Simulation summary

formula	symmetry	functional	result
K2PdF4	C2/m	DFT-HSE06	calculated direct band gap 4.44 eV
CsTeO3	Fm-3m	DFT-HSE06	calculated direct band gap 1.72 eV
Mg2TaN3	Immm	DFT-HSE06	calculated direct band gap 1.89 eV
ReTeS	F-43m	DFT-HSE06	calculated direct band gap 1.17 eV; calculated band gap including spin-orbit coupling 0.46 eV
Pb2ZrTiO6 (PZT 50/50)	R3	DFT-HSE06	calculated direct band gap 3.86 eV
LiTlO	Pmmn	DFT-HSE06	calculated direct band gap 1.61 eV
Lu2AgCuTe4	P3m1	DFT-HSE06	calculated direct band gap 2.17 eV
SiTe2 (silicon ditelluride)	I-42d	DFT-HSE06	calculated direct band gap 2.14 eV